{"compound": "an O vacancy with added 2 H near the interface of amorphous HfO2 on amorphous InGa3Zn2O8", "system": "1.0 Å into the amorphous HfO2 from interface 1", "method": "r²SCAN", "remark": "one site in one model; includes a wider rearrangement of the stack; a lower structure may be missing; the passivant doesn't stay bonded at the defect; not checked against measurements", "binding energy, positive = bound, referenced to 2 separate H interstitial atoms 3.8 Å into the amorphous HfO2, at EF = EV(a-InGa3Zn2O8) [eV]": -1.05, "BE (positive if bound) vs. 2 separate interstitial H 3.8 Å into a-HfO2, EF at the a-InGa3Zn2O8 gap centre [eV]": -1.05, "binding energy (positive if bound) relative to 2 separate atoms of interstitial H 3.8 Å into the amorphous HfO2, Fermi level at the CBM of amorphous InGa3Zn2O8 [eV]": -1.05}